Calculated properties

* reactant adduct in the vapor-phase protolysis step Nb(CH3O)2Cl3 + CH3OH → Nb(CH3O)3Cl2 + HCl, 2S+1 = 1: PBE0-D3(BJ)//ωB97X-D3(BJ) (remark: not checked against measurements) enthalpy at 298 K with respect to the infinitely separated reactants -70.2 kJ mol⁻¹
* reduced-density amorphous InGaZnO4 (ρ = 5.24 g cm⁻³), O atom (neighbours Ga at 1.85 Å (which has 4 O), Zn at 1.95 Å (4 O), In at 2.01 Å (5 O)), quenched sample no. 6, free of defects, convolved with a 1 eV broadening function, energies calibrated on the observed peak of ZnO: r2SCAN with half a core hole (remark: not checked against measurements; a learned potential made the glass) O K-edge absorption cross section at the 1st of 3 peaks 0.91 Mb, O K-edge absorption cross section at the 2nd of 3 peaks 1.30 Mb, σ_peak (O K-edge XAS, peak 3 of 3) 0.53 Mb
* elementary step *BF → *B + *F on Pt(111): harmonic transition-state theory on RPBE//rev-vdW-DF2 log10 k_fwd (s⁻¹) at 200 °C -21.1, log10 k_fwd (s⁻¹) at 300 °C -15.2, log10 k_fwd (s⁻¹) at 400 °C -11.0, log10 of the reverse rate coefficient in s⁻¹ per surface site at 300 °C, for unit coverages of the reacting species 9.2
* reaction Co(EtCp)2* → Co(EtCp)* + (EtCp)* on Si-terminated CoSi2(111) precovered with 8.1 H per nm², periodic surface cell of 1.49 square nanometres: RPBE//rev-vdW-DF2 (remark: the layer has a lower arrangement that the search missed; any barrier to entering the layer is left out; the saddle is mainly another motion than the bond's breaking) ETS − E(gas-phase reactant) 1.64 eV
* ZrO2 in the centrosymmetric, antipolar orthorhombic Pbca structure, εxx = εyy = -3% referred to the polar phase's (011) plane, this phase's own lowest-energy orientation: GGA-PBEsol (remark: not checked against measurements) min(apc, bpc, cpc) 5.039 Å, intermediate pseudo-cubic cell parameter 5.060 Å, pseudocubic long-axis length 5.099 Å
* heavily doped InP (F-43m) with 3.12% substitution of In by Hg ([Hg] = 6.1×10²⁰ cm⁻³), non-SOC calculation, ordered array of charge-neutral dopants, undoped r2SCAN+rVV10 cell parameters: HSE06 on r2SCAN geometries (remark: this method missed its lab check) upward shift of the absorption onset energy 0.230 eV, optical (conductivity) effective mass of holes 0.495 m_e, unscreened plasma frequency 1.31 eV
* Ru(C2H5)Cp(CO)2_ads → Ru(C2H4)Cp(CO)2_ads + H_ads on Ru(10-15) precovered with 8.9 nm⁻² CO, periodic surface cell of 1.69 square nanometres: optB88-vdW//rev-vdW-DF2 (remark: the same calculation in rev-vdW-DF2 missed its lab check on clean surfaces' barriers; it binds differently on the clean surface) transition-state destabilization relative to the clean surface, both energies referenced to the gas (positive = less stable) 1.22 eV
* V_O near the orthorhombic HfO2(100)/amorphous SiO2 interface, 5.9 Å into the amorphous SiO2 from interface 2, at a site bonded to 2 Si, Fermi level at the VBM of orthorhombic HfO2, against O2 molecules: HISS (remark: one site in one model; not checked against measurements) ΔHf (q = +2) 1.16 eV, ΔHf (q = +1) 4.13 eV, ΔHf (q = 0) 5.45 eV